DFT results

[r²SCAN+rVV10] GdSb17As6S36 (space group P1) (remark: the magnetic order is undecided): magnetic moment = 0.12 Bohr magnetons per atom
[r²SCAN] rhombohedral Pd8Zr33N30 (space group R32, No. 155): magnetic moment = 0.00 Bohr magnetons per atom
[r²SCAN+rVV10] monoclinic Mg3CdBeTe5 (space group P21, No. 4): magnetic moment = 0.00 Bohr magnetons per atom
[r²SCAN] orthorhombic CaBiO(CO3)F (space group Pcca, No. 54): magnetic moment = 0.00 Bohr magnetons per atom
[r²SCAN+U+rVV10] monoclinic In2Ti5O11 (space group P21/m, No. 11): magnetic moment = 0.00 Bohr magnetons per atom
[r²SCAN+U+rVV10] triclinic Ni(NO3)2 (space group P-1, No. 2): magnetic moment = 0.22 Bohr magnetons per atom
[r²SCAN] monoclinic HfTi2Ni2 (space group C2/m, No. 12): magnetic moment = 0.00 Bohr magnetons per atom
[r²SCAN] Sc2Rh3Bi2 (space group P4/mmm): magnetic moment = 0.00 Bohr magnetons per atom
[r²SCAN+rVV10] rhombohedral Tl2ScSbSe4 (space group R-3m, No. 166): magnetic moment = 0.00 Bohr magnetons per atom
[r²SCAN] trigonal MgZn2Al6O12 (space group P-3m1, No. 164): magnetic moment = 0.00 Bohr magnetons per atom
[r²SCAN] CsNi4As2 (space group Cmmm) (remark: the magnetic order is undecided): magnetic moment = 0.00 Bohr magnetons per atom
[HSE] tetragonal CaLa2Co2ThO8 (space group P4/mmm, No. 123): magnetic moment = 0.00 Bohr magnetons per atom
[r²SCAN] monoclinic Sr2PtTiO6 (space group P21/c, No. 14): magnetic moment = 0.00 Bohr magnetons per atom
[r²SCAN+rVV10] tetragonal NbTe4 (space group P4/mcc, No. 124): magnetic moment = 0.00 Bohr magnetons per atom
[r²SCAN+rVV10] tetragonal Rb2LiPtF5 (space group P4/mmm, No. 123): magnetic moment = 0.00 Bohr magnetons per atom
[r²SCAN] orthorhombic Pt3Ga2Si4 (space group Pmmn, No. 59): magnetic moment = 0.00 Bohr magnetons per atom